{"compound": "V_O plus 2 N replacing 2 neighboring O, near the a-SiO₂/a-InGaZnO₄ heterointerface", "system": "a-SiO₂ side of interface 1, d = 1.6 Å", "method": "TASK", "remark": "one site in one model; a metastable level in HSE06; includes a wider rearrangement of the stack; the same calculation in HSE06 missed its lab check", "+3/+2 trap level above the valence band edge of amorphous InGaZnO₄ [eV]": 1.29, "+2/+1 trap level above the valence band edge of amorphous InGaZnO₄ [eV]": 0.78}
{"compound": "V_O with 2 added F near the a-Al₂O₃/a-InGaZnO₄ interface", "system": "a-InGaZnO₄ side of interface 1, d = 0.2 Å", "method": "HISS", "remark": "one site in one model; a metastable level in HSE06; involves a charge at which the stack's own anions bond to each other; the same calculation in HSE06 missed its lab check", "+2/+1 trap level above the valence band edge of amorphous InGaZnO₄ [eV]": 2.27}